According to HSE06, SrLa2Co3O9 (space group P-1, #2) has a maximum absolute site-projected moment within Co spheres of 2.96 μ_B and a maximum absolute site-projected moment within O spheres of 0.17 μ_B.
According to HSE06, Y5Pa2O12 (space group C2/m, #12) has a maximum absolute site-projected moment within Pa spheres of 0.29 μ_B.
According to HSE06, CsBaCrCl6 (space group P312) has a maximum absolute site-projected moment within Cr spheres of 2.78 μ_B.
At the HSE06 level, Cs2UCl2F4 (space group C2/m) shows a maximum absolute site-projected moment within U spheres of 1.63 μ_B.
According to HSE06, Ba3Fe2HfO8 (space group P-3m1, #164) has a maximum absolute site-projected moment within Fe spheres of 3.67 μ_B and a maximum absolute site-projected moment within O spheres of 0.26 μ_B.
According to HSE06, EuCrAmSnO6 (space group F-43m) has a maximum absolute site-projected moment within Eu spheres of 6.76 μ_B, a maximum absolute site-projected moment within Am spheres of 5.92 μ_B and a maximum absolute site-projected moment within Cr spheres of 2.39 μ_B.
At the HSE06 level, AgSeS2O8 (space group C2/m, #12) shows a maximum absolute site-projected moment within Se spheres of 0.35 μ_B.
At the HSE06 level, RhRuO4 (space group I41md, #109) shows a maximum absolute site-projected moment within Ru spheres of 1.00 μ_B and a maximum absolute site-projected moment within Rh spheres of 0.42 μ_B.
At the HSE06 level, Na2UO3 (space group C2/m, #12) shows a maximum absolute site-projected moment within U spheres of 1.67 μ_B.
At the HSE06 level, NaAgMoBr6 (space group P-31c, #163) shows a maximum absolute site-projected moment within Mo spheres of 1.53 μ_B.
According to HSE06, CuMg3Cl8 (space group C2/m, #12) has a maximum absolute site-projected moment within Cu spheres of 0.68 μ_B.
According to HSE06, Ni(NO3)2 (space group R-3, #148) has a maximum absolute site-projected moment within Ni spheres of 1.75 μ_B.
According to HSE06, K2Ni2HfSe4 (space group P-1, #2) has a maximum absolute site-projected moment within Ni spheres of 0.94 μ_B.
At the HSE06 level, Na2Mn2Br7 (space group C2/m, #12) shows a maximum absolute site-projected moment within Mn spheres of 4.24 μ_B and a maximum absolute site-projected moment within Br spheres of 0.13 μ_B.
At the HSE06 level, Y7PdBr12 (space group R-3, #148) shows a maximum absolute site-projected moment within Y spheres of 0.28 μ_B.
According to HSE06, Fr3ZnF6 (space group Fm-3m, #225) has a maximum absolute site-projected moment within Zn spheres of 0.27 μ_B and a maximum absolute site-projected moment within F spheres of 0.18 μ_B.